Simulation summary

compound; symmetry; theory; result
CaAgO2; Cmmm; r2SCAN; "electric field gradient V_zz at Ca 1.14 ×10²¹ V/m²; asymmetry parameter η of the Ca EFG tensor 0.91; Ca NQCC (absolute value) 1.12 MHz; highest Ca NQR frequency 0.219 MHz"
Sc2TaWC4; P2/m; r2SCAN; "electric field gradient V_zz at Ta -13.1 ×10²¹ V/m²; asymmetry parameter η of the Ta EFG tensor 0.70; Ta NQCC (absolute value) 1004 MHz; highest Ta NQR frequency 204 MHz; electric field gradient V_zz at W -12.6 ×10²¹ V/m²; asymmetry parameter η of the W EFG tensor 0.89"
Sr6Sn2O; P2_1/c; r2SCAN; "electric field gradient V_zz at Sn -3.24 ×10²¹ V/m²; asymmetry parameter η of the Sn EFG tensor 0.84; electric field gradient V_zz at O -0.103 ×10²¹ V/m²; asymmetry parameter η of the O EFG tensor 0.85; O NQCC (absolute value) 0.064 MHz; highest O NQR frequency 0.017 MHz"
Ca3Pd3Ge; Cmcm; r2SCAN; "electric field gradient V_zz at Ge 3.75 ×10²¹ V/m²; asymmetry parameter η of the Ge EFG tensor 0.39; Ge NQCC (absolute value) 17.8 MHz; highest Ge NQR frequency 2.93 MHz"